Simulation summary

| crystal | space group | functional | remark | result | expt. |
|---|---|---|---|---|---|
| Ir(001)/LaAlO3(10−10) (rhombohedral perovskite structure) | - | r2SCAN+rVV10 | this method failed a lab check: a work of adhesion's change between two substrates | separation work 1.36 J/m2; Wad (capped at 2γ_metal) 1.36 J/m2; Young contact angle θY 128 deg | - |
| film of Mg2PN3(100) (Cmc21) on MgF2(101) (P42/mnm) | - | r2SCAN+rVV10 | - | ideal work of separation (W_sep) 1.68 J/m2; closest atomic contact across the interface 1.92 Å; interfacial dipole shift -1.82 eV | - |
| Fm-3m PbSe(110) on P2/c InTaO4(110) | - | r2SCAN+rVV10 | - | ideal work of separation (W_sep) 0.664 J/m2; closest atomic contact across the interface 2.33 Å; interfacial dipole shift -0.140 eV | - |
| Pd contact on CdZnTe2(001) | - | r2SCAN with HSE06 band edges | this method failed a lab check: a barrier's change between two contacts on one III–V crystal; this method failed a lab check: a barrier's change between two nitrides or other such compounds on Si or Ge | electron barrier height 0.727 eV; hole barrier height 0.750 eV | - |
| junction between β-(InxGa1−x)2O3 (x = 0.125) and β-Al0.75In0.5Ga0.75O3 on β-In0.25Ga1.75O3(001) | - | a dielectric-dependent hybrid + SOC | - | band offset CBM(β-Al0.75In0.5Ga0.75O3) − CBM(β-In0.25Ga1.75O3) 0.263 eV; calculated band gap of β-In0.25Ga1.75O3 4.74 eV; calculated band gap of β-Al0.75In0.5Ga0.75O3 4.94 eV | - |
| OsSi(110) (P213)/ZnSe(110) (F-43m) interface | - | r2SCAN+rVV10 with HSE06 band edges | - | band offset VBM(OsSi) − VBM(ZnSe) 1.76 eV; band offset CBM(OsSi) − CBM(ZnSe) 0.212 eV | - |
| Im-3m Li(110) on Pnma Ru4Si3(001) | - | r2SCAN+rVV10 | - | ideal work of separation (W_sep) 2.53 J/m2; closest atomic contact across the interface 2.45 Å; Φ(Li) − Φ(Ru4Si3) -1.24 eV | - |
| Hg0.0625Mg0.9375Se0.375Te0.625/Hg0.125Mg0.875Te on Hg0.25Mg0.75Te(001) | - | HSE06 + SOC | - | band offset CBM(Hg0.125Mg0.875Te) − CBM(Hg0.0625Mg0.9375Se0.375Te0.625) 0.114 eV; band offset VBM(Hg0.0625Mg0.9375Se0.375Te0.625) − VBM(Hg0.125Mg0.875Te) -0.140 eV; calculated band gap of Hg0.0625Mg0.9375Se0.375Te0.625 2.53 eV; calculated band gap of Hg0.125Mg0.875Te 2.50 eV | - |
| NaYS2(10-14) (R-3m)/Si(100) (Fd-3m) interface, coincidence cell 3 | - | r2SCAN+rVV10 with HSE06 band edges | - | band offset VBM(NaYS2) − VBM(Si) -2.17 eV; band offset CBM(NaYS2) − CBM(Si) -0.109 eV | - |
| film of TaB2(0001) (P6/mmm) on Sr3V2O8(01-15) (R-3m), coincidence cell 2 | - | r2SCAN+rVV10 | this method failed a lab check: work of separation | ideal work of separation (W_sep) 1.89 J/m2 | - |
| film of Nb5N6(0001) (P63/mcm) on Pt3Te4(0001) (R-3m) | - | r2SCAN+rVV10 | - | ideal work of separation (W_sep) 1.73 J/m2; closest atomic contact across the interface 2.73 Å; Φ(Nb5N6) − Φ(Pt3Te4) -1.29 eV | - |
| Al0.4375Ga0.5625As/In0.0625Al0.3125Ga0.625As on GaAs(001) | - | HSE06 + SOC | - | band offset CBM(In0.0625Al0.3125Ga0.625As) − CBM(Al0.4375Ga0.5625As) -0.171 eV; band offset VBM(Al0.4375Ga0.5625As) − VBM(In0.0625Al0.3125Ga0.625As) -0.0988 eV; calculated band gap of Al0.4375Ga0.5625As 1.92 eV; calculated band gap of In0.0625Al0.3125Ga0.625As 1.65 eV | - |
| NiAl(110)/NaF(110) (rock salt structure) | - | r2SCAN+rVV10 | this method failed a lab check: a work of adhesion's change between two substrates | separation work 0.710 J/m2; Wad (capped at 2γ_metal) 0.710 J/m2; Young contact angle θY 130 deg | - |
| film of BaMg2Bi2(0001) (P-3m1) on BaSnO3(110) (Pm-3m), coincidence cell 2 | - | r2SCAN+rVV10 | - | ideal work of separation (W_sep) 1.30 J/m2; closest atomic contact across the interface 1.90 Å; interfacial dipole shift -1.12 eV | - |
| orthorhombic hafnium titanium nitride HfTi2N2 | Immm, orthorhombic | r2SCAN meta-GGA | - | bulk modulus K 213 GPa | - |
| α-Ta5Si3 | I4/mcm | r2SCAN meta-GGA | - | formation enthalpy -0.6 eV/atom | formation enthalpy = -335 kJ/mol, or -0.434 eV/atom (298 K) |